Simulation summary

K2BrClF2 in I4mm / HSE06 / calculated band gap 4.51 eV
ZrNbC2 in P63/mmc, no. 194 / PBEsol / volume 11.8 Å³ per atom
GaSn8Ge in P1, no. 1 / PBEsol / mean linear thermal expansion at 300 K in the full quasi-harmonic approximation by PBEsol 6.1 10⁻⁶/K / share of the other modes' expansion at 300 K that stiffening modes cancel, by PBEsol 37 %
Li2PbSn2 in Cmmm / r²SCAN / energy of formation -0.21 eV per atom
Mg2VN3 in Cc, no. 9 / evGW0 / calculated band gap 3.97 eV
HfTcH in P4/mmm / PBEsol / volume 12.2 Å³ per atom
V6TcSi in Pm-3, no. 200 / PBEsol / coherence length without defects 213 nm / product of λ and the phonons' mean square energy 353 meV² / spread of the superconducting gap over the Fermi surface 52 % / London penetration depth without defects 71 nm / logarithmic mean energy of the phonons that couple 25.4 meV
NaLiPdP2 in Cmcm / r²SCAN+rVV10 / density 3.61 g/cm³ / cohesive energy 3.42 eV/atom
KSrTaO4 in I4mm, no. 107 / r²SCAN / electronic permittivity by r2SCAN 3.86
BaTaS3 in P63/mmc, no. 194 / vdW-DF-cx / density 6.10 g/cm³ / energy above competing phases -16 meV/atom / states at Fermi level 0.26 per eV per atom [lab value: density 5.8 g/cm³ (hexagonal, BaVS3 type)]
Heusler ScPd2Al in Fm-3m, no. 225 / PBEsol / resistivity at 300 K 21.0 μΩ cm
KCu2NbS4 in Ama2, temperature: 300 / Boltzmann equation in r²SCAN / mean width of the phonons, as a share of their frequency, in r2SCAN at 300 K 9.1 %